First-principles data

At the r2SCAN level, monoclinic intermetallic Ti2Rh (space group C2/m, no. 12) shows a volumetric mass density of 7.084 g/cc, a mean nearest-neighbour distance of 2.599 angstrom, a unit-cell parameter a of 9.911 angstrom, a lattice constant b of 3.126 angstrom, a cell length c of 6.235 angstrom and an interaxial angle β in the conventional cell of 105.4 °. As measured, Ti2Rh (phase not stated) has a density of 6.76 g/cm³.
At the r2SCAN level, monoclinic copper silver indium telluride (CuAgIn2Te4) (space group Pm, no. 6) ((1,1) superlattice) shows a volumetric mass density of 5.843 g/cc, a mean nearest-neighbour distance of 2.685 angstrom, a unit-cell parameter a of 6.368 angstrom, a lattice constant b of 4.517 angstrom, a cell length c of 9.005 angstrom and an interaxial angle β in the conventional cell of 90.03 °.
At the r2SCAN level, tetragonal ordered Sr0.5Ca0.5NbO3 (space group P4/mmm, no. 123) ((2,2) superlattice) shows a volumetric mass density of 5.243 g/cc, a mean nearest-neighbour distance of 2.169 angstrom, a unit-cell parameter a of 4.018 angstrom, a cell length c of 16.07 angstrom, an average distance between Sr and its 12 nearest neighbours of 2.854 angstrom and an average distance between Ca and its 12 nearest neighbours of 2.828 angstrom.
According to HSE06, Cs2BiSbTe4 (space group Pm) (2 + 2 superlattice) has a volumetric mass density of 5.712 g/cc, a mean nearest-neighbour distance of 3.280 angstrom, a unit-cell parameter a of 10.38 angstrom, a lattice constant b of 4.556 angstrom, a cell length c of 13.81 angstrom and an interaxial angle β in the conventional cell of 99.97 °.
At the PBEsol level, orthorhombic intermetallic CoCu2 (space group Cmcm, no. 63) shows a volumetric mass density of 9.304 g/cc, a mean nearest-neighbour distance of 2.424 angstrom, a unit-cell parameter a of 7.490 angstrom, a lattice constant b of 4.358 angstrom, a cell length c of 4.068 angstrom and an average distance between Co and its 12 nearest neighbours of 2.497 angstrom.
At the HSE06 level, anatase-type zirconium(IV) oxide shows a volumetric mass density of 4.782 g/cc, a mean nearest-neighbour distance of 2.069 angstrom, a unit-cell parameter a of 4.002 angstrom, a cell length c of 10.69 angstrom and an average distance between Zr and its 6 nearest neighbours of 2.095 angstrom. In experiments on ZrO2 (phase not stated), the density is 5.8 g/cm³ (fused material).
According to r2SCAN+D3(BJ), hexagonal ordered Ta0.5Nb0.5S2 (space group P-6m2, no. 187) ((1,1) superlattice) has a volumetric mass density of 5.791 g/cc, a mean nearest-neighbour distance of 2.469 angstrom, a unit-cell parameter a of 3.326 angstrom, a cell length c of 12.03 angstrom, an average distance between Ta and its 6 nearest neighbours of 2.467 angstrom and an average distance between Nb and its 6 nearest neighbours of 2.470 angstrom.
According to r2SCAN+D3(BJ), NbPtSe3Te (space group P3m1) has a volumetric mass density of 7.762 g/cc, a mean nearest-neighbour distance of 2.588 angstrom, a unit-cell parameter a of 3.654 angstrom, a cell length c of 12.07 angstrom and an average distance between Nb and its 6 nearest neighbours of 2.711 angstrom.
At the r2SCAN level, trigonal intermetallic Au2In3 (space group P-3m1, no. 164) shows a volumetric mass density of 10.52 g/cc, a mean nearest-neighbour distance of 2.814 angstrom, a unit-cell parameter a of 4.573 angstrom, a cell length c of 6.436 angstrom and an average distance between Au and its 11 nearest neighbours of 3.171 angstrom.
At the r2SCAN level, tetragonal ordered InSe0.5S0.5 (space group P4/nmm, no. 129) ((4,4) superlattice) shows a volumetric mass density of 5.903 g/cc, an average distance between Se and its 6 nearest neighbours of 2.911 angstrom and an average distance between S and its 6 nearest neighbours of 2.856 angstrom.
At the r2SCAN level, monoclinic intermetallic Cr2Ir2CoNi (space group Pm, no. 6) ((1,1) superlattice) shows a volumetric mass density of 14.06 g/cc, a mean nearest-neighbour distance of 2.504 angstrom, a unit-cell parameter a of 4.453 angstrom, a lattice constant b of 4.130 angstrom, a cell length c of 4.479 angstrom and an interaxial angle β in the conventional cell of 119.7 °.
According to r2SCAN, cubic palladium (space group Im-3m, no. 229) has a volumetric mass density of 11.70 g/cc, a mean nearest-neighbour distance of 2.697 angstrom, a unit-cell parameter a of 3.114 angstrom and an average distance between Pd and its 8 nearest neighbours of 2.697 angstrom. In experiments on Pd (cubic, Fm-3m), the density is 12.02 g/cm³ (293 K).